Simulation summary

compound  symmetry  system  method  result
Pu₄BiSb₃  Pm3̄m  -  rVV10  calculated bandgap 0.00 eV
Mg₂YSbO₆  R3  +3.6% shear strain between [0001] and [1-100]  DFT (PBEsol)  conduction-band effective mass 0.43 m_0
BaLa₂Pt  R3̄m  -  HSE06 hybrid DFT  average DOS within approximately ±0.2 eV of the Fermi level 1.232 states/eV per atom; average band velocity magnitude at EF 2.018 10⁵ m/s; Hill shear modulus 5.77 GPa; VRH Young's modulus 15.47 GPa; elastic stiffness c11 37.53 GPa; elastic stiffness c12 18.40 GPa
Rb₂SrF₂I₂  I4/mmm  on the lattice of Rb2CaF2I2  DFT (PBEsol)  calculated bandgap 3.93 eV